DFT results

Within DFT (r2SCAN), Pt3Bi2S2 (C2/m) is found to have an electric field gradient Vzz at S of -3.42 ×10²¹ V/m², an EFG asymmetry (S) of 0.35, a S quadrupolar coupling constant CQ (absolute value) of 5.74 MHz and a frequency of the uppermost S NQR line of 2.93 MHz. Within DFT (r2SCAN), SrNiCuGe (R3m) is found to have a Re(ε) at 633 nm of -4.7 and an imaginary part of the dielectric function at 633 nm of 8.5. CaMnRhAs2 (I-4m2) was studied in DFT (r2SCAN), where its plasma frequency equals 2.66 eV, its rms Fermi velocity ⟨v_F²⟩^(1/2) equals 3.55 ×10⁵ m/s, its ρ0λ product equals 25.7 ×10⁻¹⁶ Ω m², its minimum plasma frequency equals 2.39 eV, its maximum plasma energy ħω_p equals 2.79 eV and its product of bulk resistivity and mean free path (ρ0λ) along the optimal axis equals 23.0 ×10⁻¹⁶ Ω m². Within r²SCAN+U shifted to the HSE06 gap, Fe21O23 (P1) is found to have a long-wavelength limit of the optical refractive index n∞ of 2.28, an electronic dielectric constant of 5.18, a refractive index at a wavelength of 589 nm of 2.41, a double refraction at long wavelengths of 0.096, a Δn(589 nm) of 0.192 and a lowest photon energy with direct absorption coefficient α_dir ≥ 1 μm⁻¹ of 1.74 eV. TiV3Ru4 (Pmmm) was studied in r²SCAN + spin-orbit coupling, where its μ_orb of Ti (spins ∥ b) equals -0.004 μ_B and its local orbital moment on Ti for spin quantisation along the a axis equals -0.002 μ_B. Within DFT (r2SCAN), CaMg2Ag (Cmcm) is found to have a distance between the nearest magnesium and silver atoms of 2.85 Å and a distance between the nearest calcium and silver atoms of 3.08 Å. La4Ir6O19 (I23) was studied in DFT (r2SCAN), where its average Bader charge of La equals 2.24 e, its average Bader charge of Ir equals 1.86 e and its average Bader charge of O equals -1.06 e. LaZn2GaGe (P4/nmm) was studied in DFT (r2SCAN), where its ε″ (interband, 3 eV) equals 20 and its ε″ (interband, 5 eV) equals 8.0. Within DFT (r2SCAN), YMgZn (Pnma) is found to have an unscreened free-electron (Drude) plasma energy of 3.47 eV, a minimum unscreened plasma energy over polarizations of 3.41 eV, an energy of the lowest plasmon mode of 12.49 eV, a solar absorptance αs (opaque) of 43 %, a VLT (10 nm film) of 28 % and a hyperbolic bandwidth of 0.00 eV. Zr2C (R-3m) was studied in DFT (r2SCAN), where its plasma frequency equals 3.95 eV, its rms Fermi velocity ⟨v_F²⟩^(1/2) equals 4.48 ×10⁵ m/s, its ρ0λ product equals 14.7 ×10⁻¹⁶ Ω m², its minimum plasma frequency equals 3.01 eV, its maximum plasma energy ħω_p equals 4.35 eV and its product of bulk resistivity and mean free path (ρ0λ) along the optimal axis equals 12.2 ×10⁻¹⁶ Ω m². Ca7NbSi2N9 (P21/m) was studied in DFT (r2SCAN), where its second-order elastic constant C44 equals 55.5 GPa, its second-order elastic constant C55 equals 76.6 GPa, its second-order elastic constant C66 equals 68.4 GPa, its second-order elastic constant C15 equals -15.5 GPa, its second-order elastic constant C25 equals 8.2 GPa and its second-order elastic constant C35 equals -34.0 GPa. CsICl3 (I4/mmm) was studied in r²SCAN+rVV10 shifted to the HSE06 gap, where its n⊥c (λ = 589 nm) equals 3.36 and its n (E ∥ c, λ = 589 nm) equals 2.18.